Q: What does r²SCAN give for BCa2Ir2Si2 (C2/m)?
A: The imaginary part of the interband dielectric function at 3 eV is 12 and the imaginary part of the interband dielectric function at 5 eV is 8.1.

Q: What does r²SCAN give for Ni2SbTe (Pbcm)?
A: The imaginary part of the interband dielectric function at 3 eV is 10 and the imaginary part of the interband dielectric function at 5 eV is 8.3.

Q: What does r²SCAN give for Ru7Sb6Ti4 (Im-3m)?
A: The imaginary part of the interband dielectric function at 3 eV is 19 and the imaginary part of the interband dielectric function at 5 eV is 8.1.

Task: estimate the r²SCAN+rVV10 result for AuBiSe2Y4 (P2/m).
Answer: imaginary part of the interband dielectric function at 3 eV 7.8 and imaginary part of the interband dielectric function at 5 eV 9.9

Q: What does r²SCAN give for As4Ir2Sr3 (C2/m)?
A: The imaginary part of the interband dielectric function at 3 eV is 7.5 and the imaginary part of the interband dielectric function at 5 eV is 6.9.

Q: What does r²SCAN give for Al5Ti3 (I4/mmm)?
A: The imaginary part of the interband dielectric function at 3 eV is 14 and the imaginary part of the interband dielectric function at 5 eV is 15.

Task: estimate the r²SCAN result for AsLa6Mg23 (Fm-3m).
Answer: imaginary part of the interband dielectric function at 0.5 eV 68, imaginary part of the interband dielectric function at 0.75 eV 75, imaginary part of the interband dielectric function at 1 eV 51, imaginary part of the interband dielectric function at 1.25 eV 38, imaginary part of the interband dielectric function at 1.5 eV 33 and imaginary part of the interband dielectric function at 2 eV 18

Task: estimate the r²SCAN result for AgGa2La (Pnma).
Answer: imaginary part of the interband dielectric function at 0.5 eV 29, imaginary part of the interband dielectric function at 0.75 eV 44, imaginary part of the interband dielectric function at 1 eV 44, imaginary part of the interband dielectric function at 1.25 eV 35, imaginary part of the interband dielectric function at 1.5 eV 36 and imaginary part of the interband dielectric function at 2 eV 31

Q: What does r²SCAN+rVV10 give for Ag5GeTe6 (C2/m)?
A: The imaginary part of the interband dielectric function at 3 eV is 11 and the imaginary part of the interband dielectric function at 5 eV is 5.7.

Q: What does r²SCAN give for CuInS4Ti (Imma)?
A: The imaginary part of the interband dielectric function at 3 eV is 6.5 and the imaginary part of the interband dielectric function at 5 eV is 6.4.

Q: What does r²SCAN give for B2LaMgNi8 (P6/mmm)?
A: The imaginary part of the interband dielectric function at 3 eV is 10 and the imaginary part of the interband dielectric function at 5 eV is 8.3.

Task: estimate the r²SCAN result for PSc4SiTe2 (P2/m).
Answer: imaginary part of the interband dielectric function at 0.5 eV 1.2, imaginary part of the interband dielectric function at 0.75 eV 2.6, imaginary part of the interband dielectric function at 1 eV 5.1, imaginary part of the interband dielectric function at 1.25 eV 9.5, imaginary part of the interband dielectric function at 1.5 eV 12 and imaginary part of the interband dielectric function at 2 eV 12